When IrSi₃P₃ [Cm] is calculated with G₀W₀@r2SCAN (with r2SCAN's spin-orbit coupling added), the theoretical ΔEg (direct minus fundamental, SOC-corrected G0W0) is 0.58 eV.
When LiBaVO4 [Cc] is calculated with G₀W₀@r2SCAN (with r2SCAN's spin-orbit coupling added), the theoretical ΔEg (direct minus fundamental, SOC-corrected G0W0) is 0.05 eV.
When sphalerite-type CdTe is calculated with G₀W₀@r2SCAN (with r2SCAN's spin-orbit coupling added), the theoretical ΔEg (direct minus fundamental, SOC-corrected G0W0) is 0.00 eV.